Simulation summary

compound  space group  system  functional  remark  result
IrGa  P63/mmc, #194  -  MACE-MPA-0 (machine-learned potential)  -  lowest optical-branch frequency at the BZ center (negative for an imaginary mode) 94.28 cm^-1
BaMgAsBr  P4/nmm  +2% biaxial strain in the (110) plane  HSE06 hybrid DFT  -  lowest optical-branch frequency at the BZ center (negative for an imaginary mode) 29.31 cm^-1
CuAgSe4O10  P-1, #2  -  MACE-MPA-0+D3(BJ) (machine-learned potential)  -  lowest optical-branch frequency at the BZ center (negative for an imaginary mode) 44.36 cm^-1
CaLiP  P63/mmc, #194  -  MACE-MPA-0 (machine-learned potential)  -  lowest optical-branch frequency at the BZ center (negative for an imaginary mode) 63.47 cm^-1
VMo  Imma, #74  on the lattice of NbMo  DFT (PBEsol)  -  lowest optical-branch frequency at the BZ center (negative for an imaginary mode) 163.1 cm^-1; electron-phonon coupling parameter 0.392; electronic mean free path at T = 300 K 6.439 nm
LiOsF6  P312, #149  -  DFT (PBEsol)  -  lowest optical-branch frequency at the BZ center (negative for an imaginary mode) 115.7 cm^-1
MgSc2Au  Fm-3m, #225  -  DFT (PBEsol)  -  lowest optical-branch frequency at the BZ center (negative for an imaginary mode) 78.81 cm^-1
Al2PAs  P3m1, #156  +1.2% biaxial strain in the (0001) plane  PET-OMAD-S (machine-learned potential)  -  lowest optical-branch frequency at the BZ center (negative for an imaginary mode) 79.18 cm^-1; lattice thermal conductivity at 300 K, averaged over x, y and z 41.60 W m-1 K-1; κ_lat ⊥ c at 300 K 46.25 W m-1 K-1; lattice thermal conductivity κ_L along c at 300 K 32.31 W m-1 K-1; direction-averaged lattice contribution to the thermal conductivity at 300 K with every element isotopically pure 41.60 W m-1 K-1
NiAl2  Cmmm, #65  -  DFT (PBEsol)  -  lowest optical-branch frequency at the BZ center (negative for an imaginary mode) 128.1 cm^-1
Mg2Sc6NO  Fm-3m  -  DFT (PBEsol)  -  lowest optical-branch frequency at the BZ center (negative for an imaginary mode) 79.16 cm^-1
Ta2NbRu6Pt3  C2/m, #12  at 2 GPa  r2SCAN meta-GGA  -  lowest optical-branch frequency at the BZ center (negative for an imaginary mode) 95.66 cm^-1
TiMo3Si2C6  P3m1, #156  -  r2SCAN meta-GGA  -  lowest optical-branch frequency at the BZ center (negative for an imaginary mode) 50.29 cm^-1
ErSi2  P6/mmm, #191  -  DFT (PBEsol)  not the ground state  lowest optical-branch frequency at the BZ center (negative for an imaginary mode) 120.8 cm^-1
NbRuPdCu  Pmmm  -  DFT (PBEsol)  -  lowest optical-branch frequency at the BZ center (negative for an imaginary mode) 126.6 cm^-1; electron-phonon coupling parameter 0.170; electronic mean free path at T = 300 K 19.43 nm
Cu2ZnSiS4  Pmn21, #31  at 10 GPa  r2SCAN meta-GGA  -  lowest optical-branch frequency at the BZ center (negative for an imaginary mode) 57.04 cm^-1; average ε_∞ 6.867; orientationally averaged refractive index in the long-wavelength limit 2.620
B4PAs2Sb  Pmm2  -  PET-MAD-S 1.6 (machine-learned potential)  -  lowest optical-branch frequency at the BZ center (negative for an imaginary mode) 136.8 cm^-1; lattice thermal conductivity at 300 K, averaged over x, y and z 163.3 W m-1 K-1; direction-averaged lattice contribution to the thermal conductivity at 300 K with every element isotopically pure 180.8 W m-1 K-1
NaLi2MoF6  R-3, #148  +3% uniaxial strain along [0001]  LC-ωPBE  -  lowest optical-branch frequency at the BZ center (negative for an imaginary mode) 104.0 cm^-1
Cs3Au2Br  Immm, #71  at 1 GPa  vdW-DF3-opt2  -  lowest optical-branch frequency at the BZ center (negative for an imaginary mode) 18.56 cm^-1
Li2MgCdBiSb  Pmm2  +1.8% shear strain between [001] and [100]  HSE06 hybrid DFT  -  lowest optical-branch frequency at the BZ center (negative for an imaginary mode) 49.74 cm^-1
SrPdSb  P-6m2, #187  -  DFT-LDA  -  lowest optical-branch frequency at the BZ center (negative for an imaginary mode) 90.74 cm^-1
TaBiV2O10  Amm2, #38  -  DFT (PBEsol)  -  lowest optical-branch frequency at the BZ center (negative for an imaginary mode) -31.62 cm^-1
TiV2SiC4  P3m1, #156  -  DFT (PBEsol)  -  lowest optical-branch frequency at the BZ center (negative for an imaginary mode) 81.64 cm^-1
MoNi5  P-62m, #189  -  HSE06 hybrid DFT  -  lowest optical-branch frequency at the BZ center (negative for an imaginary mode) 130.4 cm^-1
Ca2HfZrAs4  P2/m, #10  on the lattice of Ca2HfZrP4  HSE06 hybrid DFT  -  lowest optical-branch frequency at the BZ center (negative for an imaginary mode) 90.65 cm^-1